Simulation summary

DFT-PBEsol predicts that the (021) surface of Hf2CuSi4 [Cmcm] has an electron work function of 4.62 eV.
DFT (r2SCAN) predicts that CuLaSb2(111) surface [P4/nmm] has an electron work function of 3.76 eV.
DFT (r2SCAN) gives InMnPd2(331) surface [Fm-3m] an electron work function of 4.25 eV.
r2SCAN+rVV10 predicts that Ta2TiC(100) surface [Cmmm] has an electron work function of 4.61 eV.
DFT (r2SCAN) predicts that the (011) surface of Mg4NiPb [Immm] (no spin) has an electron work function of 3.74 eV.
DFT (r2SCAN) predicts that AlFe3Mn4(112) surface [Pmmm] has an electron work function of 4.64 eV.
DFT (r2SCAN) predicts that the (331) surface of TiWTc2 [Fm-3m] has an electron work function of 4.22 eV.
DFT-PBEsol gives the (001) surface of CaPtCu [Imma] an electron work function of 3.28 eV.
r2SCAN+rVV10 predicts that OsYB4(081) surface [Pbam] has an electron work function of 4.23 eV.
DFT (r2SCAN) predicts that Zn11Ca(110) surface [I41/amd] has an electron work function of 3.93 eV.
DFT-PBEsol gives InSb2Se(110) surface [P4/mmm] an electron work function of 4.29 eV.
r2SCAN+rVV10 predicts that SnGaY2(111) surface [P21/m] has an electron work function of 3.87 eV.
DFT (r2SCAN) gives the (012) surface of Ti2GeSi [P21/m] an electron work function of 4.39 eV.
r2SCAN+rVV10 predicts that the (210) surface of In3GaBi4 [P-43m] has an electron work function of 4.25 eV.
DFT (r2SCAN) predicts that the (103) surface of Ir2InB2 [I4/mmm] has an electron work function of 4.94 eV.
DFT (r2SCAN) gives Au3Sr2Ge5(021) surface [Ibam] an electron work function of 3.93 eV.
DFT (r2SCAN) predicts that AuNb6Sb(221) surface [Pm-3] has an electron work function of 3.92 eV.
r2SCAN+rVV10 gives In3Ca(111) surface [Pm-3m] an electron work function of 3.72 eV.
DFT (r2SCAN) gives V5Sb4(110) surface [I4/m] an electron work function of 4.57 eV.
DFT (r2SCAN) gives Zr2Sc3Si3(0001) surface [P63/mcm] an electron work function of 3.06 eV.
DFT-PBEsol gives Ga3OsBa(110) surface [Pm-3m] an electron work function of 3.86 eV.
DFT (r2SCAN) gives the (110) face of molybdenum(III) oxide (Mo2O3) [P4/mbm] an electron work function of 5.63 eV.
r2SCAN+rVV10 gives Rh3Te2(110) surface [Cmcm] an electron work function of 4.72 eV.
DFT (r2SCAN) predicts that Pb3Zr5(10-10) surface [P63/mcm] has an electron work function of 4.21 eV.